ordered Ga0.25Al0.75N (space group P-43m, #215), silicon incorporated on the nitrogen sublattice, 1/16 substitution by PBEsol => net spin magnetisation per cell 1 μ_B, largest local spin magnetic moment μ_spin 0.195 μ_B
TaMoSe4 (space group P-6m2), neutral Cu interstitial, 24-atom cell by LDA (remark: doubtful) => DOS within ~0.4 eV of EF 0.281 states/eV per atom
hexagonal Li3P (space group P63/mmc), Zn substituting for Li (9-fold site), under +2% of biaxial strain in the (0001) plane, 1 in 54 by PBEsol (remark: doubtful) => net spin magnetisation per cell 0.250 μ_B, largest local spin magnetic moment μ_spin 0.011 μ_B
ordered Ge1.5Si1.5N4 (space group R-3m, #166), gallium incorporated on the silicon sublattice (6-fold site), 1/6 substitution by PBEsol (remark: doubtful: the moment doesn't fit the electron count, so bands are partly filled on this k-mesh) => net spin magnetisation per cell 0.581 μ_B, largest local spin magnetic moment μ_spin 0.044 μ_B
Zn2GeO4(110) (space group I-42d, #122), t_film = 7.6 Å by PBEsol => nearest-neighbor distance averaged over all atoms 1.807 Å, film thickness measured between the outermost atomic centers 7.380 Å, shortest interatomic distance d_min 1.721 Å
ordered Ga0.8Al0.2Sb(100) (space group Imm2, #44), t_film = 4.3 Å by PET-MAD-S 1.6 (machine-learned potential) => specific surface energy 0.50 J/m²
ordered Mg0.4Zn0.6Te(010) (space group R3m, #160), t_film = 6.6 Å by HSE06+D3(BJ)-ATM => theoretical Eg 2.72 eV
Ge (space group P-3m1, #164), neutral native germanium interstitial, 36-atom supercell at +1.5% equibiaxial strain parallel to (0001), pure elements as reservoirs by PBEsol => formation enthalpy 2.12 eV
ordered In0.75Ga0.25N(11-20) (space group R3m, #160), t_film = 3.4 Å by PBEsol => EA 4.26 eV
Ru(10-10), t_film = 4.6 Å by LDA => work function φ 5.20 eV [experiment: work function 4.6 eV (single crystal, (10-10) face, recommended from several methods)]
Al6P3Sb2As (space group Pm) by r2SCAN => average distance from As to its 4 nearest neighbors 2.496 Å, average distance from Sb to its 4 nearest neighbors 2.609 Å
Ni6PGa2 (space group P-62m, #189) by PBE => DOS within ~0.4 eV of EF 0.485 states/eV per atom